Computed values

Ba2Sr2Ca3 (No. 2) by DFT-r2SCAN → stiffness matrix element C24 -0.3 GPa, stiffness matrix element C25 3.5 GPa, stiffness matrix element C26 -2.2 GPa, stiffness matrix element C34 0.2 GPa, stiffness matrix element C35 -4.2 GPa, stiffness matrix element C36 3.1 GPa
Ca5TiSn4(BO3)10 (No. 2) by DFT-r2SCAN → stiffness matrix element C24 30.5 GPa, stiffness matrix element C25 -8.3 GPa, stiffness matrix element C26 -7.5 GPa, stiffness matrix element C34 38.2 GPa, stiffness matrix element C35 14.3 GPa, stiffness matrix element C36 -4.3 GPa
TiPd6Zn5 (No. 10) by DFT-r2SCAN → stiffness matrix element C11 264 GPa, stiffness matrix element C12 123 GPa, stiffness matrix element C13 99.8 GPa, stiffness matrix element C22 254 GPa, stiffness matrix element C23 114 GPa, stiffness matrix element C33 275 GPa
ScRhPdGa (No. 119) by DFT-r2SCAN → stiffness matrix element C11 210 GPa, stiffness matrix element C12 144 GPa, stiffness matrix element C13 133 GPa, stiffness matrix element C33 208 GPa, stiffness matrix element C44 78.6 GPa, stiffness matrix element C66 107 GPa